Simulation summary

Fr₂LiPd₃F₁₂ (space group R3̄m) by r2SCAN shifted to the HSE06 gap -> computed excess of the optical onset over the energy gap 0.21 eV, E_onset (direct absorption, α = 10/μm) 2.56 eV, optical absorption coefficient for vertical transitions at a wavelength of 589 nm 0.00 per μm, ideal solar cell efficiency for a 0.5 μm thick absorber with direct absorption only 14.5 %
Ba₅Sb₃O (space group I4/mcm) by r2SCAN+rVV10 -> Bader partial charge averaged over Ba sites 1.30 e, Bader partial charge averaged over Sb sites -1.69 e, Bader partial charge averaged over O sites -1.45 e
LaMg4Zn2 (space group Cmmm) by DFT-r2SCAN -> shear modulus 18.1 GPa, E 48.4 GPa, Poisson coefficient 0.33, mass per unit volume 3.83 g/cc, incompressibility K 47.8 GPa, universal elastic anisotropy (AU) 9.7
Cu₂ZnGa (space group Fm3̄m) by DFT-r2SCAN -> bulk modulus 133 GPa
Zr₂Co (space group Immm) by DFT-r2SCAN -> ε2^inter(3 eV) 18, ε2^inter(5 eV) 8.6
CH₁₀AlFN₂O₆P₂ (space group Cmcm) by r2SCAN+rVV10 -> formation energy -1.4 eV/atom
NaGeWO₅ (space group C2/c) by r2SCAN+U shifted to the HSE06 gap -> n(0) 2.14, ε∞ 4.58, n at 589 nm 1.97, double refraction at long wavelengths 0.401, optical anisotropy Δn (589 nm) 0.654, E_onset (direct absorption, α = 1/μm) 1.44 eV
Zr₂CBi (space group R3m) by DFT-r2SCAN -> Zr 4d electron count per atom (filled states) 3.0, C 2p electron count per atom (filled states) 3.3, occupied C 2p band center relative to the Fermi level -3.56 eV, Bi 6s electron count per atom (filled states) 1.7, occupied Bi 6s band center relative to the Fermi level -11.66 eV, Bi 6p electron count per atom (filled states) 3.5
Ca2PdCu4Ga3 (space group P-4m2) by DFT-r2SCAN -> Pd 4d electron count per atom (filled states) 9.5, occupied Pd 4d band center relative to the Fermi level -3.01 eV, Cu 3d electron count per atom (filled states) 9.7, occupied Cu 3d band center relative to the Fermi level -3.23 eV, Ga 4s electron count per atom (filled states) 1.5, occupied Ga 4s band center relative to the Fermi level -6.42 eV
SrGeP₂ (space group I4̄2d) by DFT-r2SCAN -> energy above the hull (EAH) 63 meV per atom, cohesive energy 3.79 eV/atom, mass per unit volume 3.79 g/cc
SrYSi₂ (space group Amm2) by DFT-r2SCAN -> N_4d(EF) of Sr in states/(eV·Sr atom) 0.46, N_4d(EF) of Y in states/(eV·Y atom) 0.80, N_3p(EF) of Si in states/(eV·Si atom) 0.16
ScZr₂Au₆ (space group C2/m) by DFT-r2SCAN -> ħω_p 3.29 eV, root mean square (RMS) electron velocity on the Fermi surface 4.65 ×10⁵ m/s, ρ0 × λ 22.6 ×10⁻¹⁶ Ω m², lowest plasma frequency ωp 3.00 eV, maximum plasma energy ħω_p 3.79 eV, figure of merit ρλ along the optimal transport axis 16.3 ×10⁻¹⁶ Ω m²
Na4Ce3ThS8 (space group R-3m) by DFT-r2SCAN -> local magnetic moment on Ce 1.08 Bohr magnetons, local magnetic moment on Th 0.06 Bohr magnetons
PdTiSe₄ (space group P2/m) by r2SCAN+rVV10 (remark: metallic, and in good metals electrons carry most of the heat) -> bulk modulus divided by modulus of rigidity 2.04, longitudinal speed of sound 3.12 km/s, shear sound velocity 1.70 km/s, average sound velocity 1.90 km/s, Debye temperature TD 202 K, lower limit of lattice thermal conductivity 0.47 W/mK
monoclinic RDP (space group P2₁/m) by r2SCAN shifted to the HSE06 gap -> n(0) 1.51, ε∞ 2.29, n at 589 nm 1.52, double refraction at long wavelengths 0.040, optical anisotropy Δn (589 nm) 0.041, reciprocal dispersive power 88 [experiment: RbH2PO4 (I-42d): refractive index = 1.5 (at 600 nm, in the basal plane, 298 K)]
AgV₂(PO₄)₃ (space group R3̄c) by r2SCAN+U -> shear modulus 49.0 GPa, E 132 GPa, Poisson coefficient 0.35, mass per unit volume 3.65 g/cc, incompressibility K 146 GPa, universal elastic anisotropy (AU) 0.50
NaTi2Cl6 (space group C2/m) by r2SCAN+U shifted to the HSE06 gap -> b-axis refractive index at 589 nm 1.16, refractive index (589 nm, 15° from c) 1.84, index of refraction at 15° to the a-axis for a wavelength of 589 nm 1.87
MgMn₂(BO₃)₂ (space group R3̄) by r2SCAN+U -> mean atomic spin moment of manganese including its induced spin density 5 Bohr magnetons
La₂PdGa₂ (space group C2/m) by DFT-r2SCAN -> reflectivity (450 nm) 46 %, reflectivity (550 nm) 50 %, reflectivity (633 nm) 51 %, reflectivity (650 nm) 53 %
V₄SnC₂P (space group P6̄m2) by DFT-r2SCAN -> computed band-gap energy (incl. SOC) 0.00 eV
SrCaAg₃ (space group Cmcm) by DFT-r2SCAN -> unscreened Drude plasma energy 4.51 eV, minimum Drude plasma frequency over polarization directions 3.90 eV, lowest plasmon energy 4.23 eV, energy width of the transparent range above the plasmon 0.00 eV, localised surface plasmon Q factor (−ε1/ε2) for 633 nm light 0.97, percentage of solar radiation absorbed by an opaque slab 31 %
BiSb₃Te₆ (space group R3̄m) by r2SCAN+rVV10 -> bulk modulus divided by modulus of rigidity 1.55, longitudinal speed of sound 2.92 km/s, shear sound velocity 1.72 km/s, average sound velocity 1.90 km/s, Debye temperature TD 176 K, lower limit of lattice thermal conductivity 0.34 W/mK
LiPdInF6 (space group P42nm) by DFT-r2SCAN -> Néel temperature TN 1.4 K, mean-field estimate of the ordering temperature 18 K, Curie–Weiss temperature -16 K
CaScH5 (space group C2/c) by DFT-r2SCAN -> Bader partial charge averaged over Ca sites 1.52 e, Bader partial charge averaged over Sc sites 1.82 e, Bader partial charge averaged over H sites -0.67 e
Fr₂KYBr₆ (space group Fm3̄m) by r2SCAN+rVV10 -> K 3p electron count per atom (filled states) 6.0, normalized first moment of the occupied K 3p projected density of states about the VBM -11.43 eV, Y 4d electron count per atom (filled states) 1.7, Br 4p electron count per atom (filled states) 5.6, normalized first moment of the occupied Br 4p projected density of states about the VBM -0.95 eV
AuAsS (space group Pca21) by DFT-HSE06 -> computed energy gap 0.8 eV
PbCdF6 (space group P-31c) by DFT-r2SCAN -> Pb–F nearest-neighbor distance 2.08 Å, Cd–F nearest-neighbor distance 2.22 Å
dashkovaite (magnesium formate dihydrate) by r2SCAN+rVV10 -> shear modulus 14.5 GPa, E 37.3 GPa, Poisson coefficient 0.29, mass per unit volume 1.82 g/cc, incompressibility K 28.3 GPa, universal elastic anisotropy (AU) 0.82
CaNi₂Ge₂ (space group I4/mmm) by DFT-r2SCAN -> size of the Ge NMR quadrupolar coupling CQ 37.7 MHz, position of the highest-frequency peak in the germanium NQR spectrum 6.28 MHz
Zr₆PdGe₂ (space group P6̄2m) by DFT-r2SCAN -> ε2^inter(3 eV) 12, ε2^inter(5 eV) 10
BaRhIrP₂ (space group I4̄m2) by DFT-r2SCAN -> C11 224 GPa, C12 97.6 GPa, C13 53.8 GPa, C33 130 GPa, C44 35.6 GPa, C66 111 GPa
Cs₂Y₂US₆ (space group C2/m) by r2SCAN+rVV10 -> average atomic basin volume of cesium from Bader analysis 37.4 Å3, average atomic basin volume of yttrium from Bader analysis 14.6 Å3, average atomic basin volume of uranium from Bader analysis 19.7 Å3, average atomic basin volume of sulfur from Bader analysis 33.6 Å3